| crystal | symmetry | system | theory | remark | surface energy [J/m²] |
|---|---|---|---|---|---|
| V2WFe (110) surface | Fm-3m | 6.2 Å thick | r2SCAN+rVV10 | doubtful: the reference from which the result counts may be unsound | 2.98 |
| Ta10W (001) surface | C2/m | 18.5 Å thick | HSE03 | doubtful: it includes the strain energy of another functional's geometry | 2.99 |
| Hf4AuSnN2 (11-20) surface | P-6m2 | 8.1 Å thick | DFT (PBEsol) | - | 1.88 |
| InGa2As2Sb (100) surface | I-4m2 | 10.5 Å thick | SevenNet-l3i5 (machine-learned potential) | - | 0.45 |
| RbLiHgF6 (11-20) surface | P312 | 10.8 Å thick | PET-MAD-S 1.6 (machine-learned potential) | - | 0.36 |
| MoRu2Ni2 (110) surface | I4mm | 5.5 Å thick | SevenNet-0 (machine-learned potential) | - | 2.58 |
| NiCu (001) surface | C2/m | 11.5 Å thick | MEAM (force field) | - | 1.74 |
| Ta4FeCo (100) surface | I422 | 6.0 Å thick | HISS | doubtful: it includes the strain energy of another functional's geometry | 3.27 |
| Hf5Se4 | I4/m | (110) surface, 14.6 Å film | DFT (r2SCAN) | - | 0.65 |
| Ba3Pd2Zn4 (110) surface | C2/m | 8.3 Å thick | DFT (r2SCAN) | - | 0.69 |
| RbTlI2 | R-3m | (10-10) surface, 7.2 Å film | DFT (r2SCAN) | - | 0.20 |
| V2AlN (11-20) surface | P63/mmc | 7.1 Å thick | PET-OMat-S (machine-learned potential) | - | 2.30 |
| MnNi2Al3 | P4/mmm | (110) surface, 7.9 Å film | DFT (LDA) | doubtful: it includes the strain energy of another functional's geometry | 2.08 |
| Ti3Cu2O (001) surface | P4132 | 6.6 Å thick | DFT (PBEsol) | - | 2.30 |
| IrRh2Pt | P4/mmm | (110) surface, 3.8 Å film | DFT (PBEsol) | - | 2.82 |
| V3PtN (100) surface | C2/m | 13.2 Å thick | hybrid DFT (HSE06) | doubtful: it includes the strain energy of another functional's geometry | 2.71 |